First-principles data

Formula & Space group & System & Functional & Cubic forces at classical thermal displacements percent of harmonic & Four phonon percent of heat carrying phonons scattering & Tunnelling percent of conductivity \\
\hline
MgSb2O4 & P42/mbc & at 300 K & DFT-r2SCAN & 16 & 14 & 6 \\
K3Gd(PO4)2 & P21/m & at 300 K & DFT-r2SCAN & 15 & 18 & 26 \\
Y$_{3}$RuO$_{7}$ & C222$_{1}$, #20 & at 300 K & DFT-r2SCAN & 14 & 19 & 33 \\
NdPS & Pnma, #62 & at 300 K & DFT-r2SCAN & 17 & 4 & 3 \\